{"compound": "O interstitial near the amorphous Al2O3/amorphous InGa3Zn2O8 interface", "system": "4.4 Å deep in a-InGa3Zn2O8 from interface 1, 1 In + 2 O bonded in charge state +2, 1 Ga + 1 In + 1 Zn bonded in charge state -2", "method": "TASK", "remark": "one site in one model; the glass itself may hold the carrier; its depth differs with its charge; the same calculation in HSE06 missed its lab check", "transition level above valence band of amorphous InGa3Zn2O8 (+2/+1) [eV]": 0.01}
{"compound": "O interstitial near the amorphous HfO2/amorphous InGa3Zn2O8 interface", "system": "a-InGa3Zn2O8, 0.3 Å from interface 1, bonding 1 O + 2 Zn (charge +1) / 2 Hf + 2 Zn (charge -2)", "method": "TASK", "remark": "one site in one model; a metastable level in HSE06; the glass itself may hold the carrier; includes a wider rearrangement of the stack; the same calculation in HSE06 missed its lab check", "transition level above valence band of amorphous InGa3Zn2O8 (-1/-2) [eV]": 0.67}